Simulation summary

formula & symmetry & functional & result \\
\hline
As₂CdMgRb₂ & P4̄m2 & BEEF-vdW & G_VRH 14.51 GPa; VRH Young's modulus 35.64 GPa; C11 54.05 GPa; C12 9.30 GPa; C13 12.04 GPa \\
Cu₂HgSeSnTe₃ & Cm & MACE-MPA-0 (machine-learned potential) & G_VRH 15.57 GPa; VRH Young's modulus 41.61 GPa; Poisson's ratio (Hill) 0.336; polycrystalline longitudinal sound velocity 3.161 km s⁻¹; transverse acoustic velocity v_T in polycrystalline form 1.570 km s⁻¹; θ_D from elastic constants 169.1 K \\
BaP₂Pd₂ & I4/mmm & MACE-MPA-0 (machine-learned potential) & G_VRH 25.58 GPa; VRH Young's modulus 67.53 GPa; C11 115.7 GPa; C12 28.43 GPa; C13 48.75 GPa; C33 81.59 GPa \\
AlPt₂ & Cmc2₁ & MACE-MPA-0 (machine-learned potential) & G_VRH 33.18 GPa; VRH Young's modulus 93.73 GPa; Poisson's ratio (Hill) 0.413; polycrystalline longitudinal sound velocity 3.861 km s⁻¹; transverse acoustic velocity v_T in polycrystalline form 1.489 km s⁻¹; θ_D from elastic constants 201.9 K \\